At the EV93 level, the (100) surface plane of Cu2BaP2 (P4/nmm, no. 129) (8.5 Å thick) shows a work function of 3.41 eV.
At the LDA level, the (100) surface of TiPd3 (I4/mmm) (3.9 Å film) shows a work function of 4.88 eV.